DFT results

hafnium(IV) oxide (HfO2) [Pca2_1], pair made of a F substitutional on O and a Sr substitutional on Hf (F_O–Sr_Hf), charge 0, spin 1/2, on the O site with 3 Hf at a mean 2.10 Å, about C1 symmetry, nucleus: F with 2 Hf at 2.09 to 2.18 Å and 1 Sr at 2.44 Å, part of the defect, 3.4 Å from the atom with the most spin by r²SCAN on HSE06 geometries (remark: this charge is never the stable one; the electron may be partly the host's own) → Voronoi spin population of the atom 0.000 electrons